Computed values

| Formula | Symmetry | System | Method | Density of states N(E) averaged over approximately E$_{F}$ ± 0.2 eV [states/eV per atom] |
|---|---|---|---|---|
| Mo$_{4}$W$_{3}$Nb$_{4}$ | - | (110)-oriented slab, about 9 Å thick (on the ordered crystal's own axes), with Ta for the outermost W | HSEsol | 0.610 |
| AlNiSc$_{2}$(110) surface | No. 123 | 11.3 Å film | LDA | 0.858 |
| ordered Sn$_{1.5}$Ge$_{2.5}$C(100) surface | No. 44 | 7.7 Å film | r2SCAN | 0.198 |
| InZn$_{3}$Ca$_{4}$(100) surface | No. 139 | 13.0 Å film | HSE06 | 0.535 |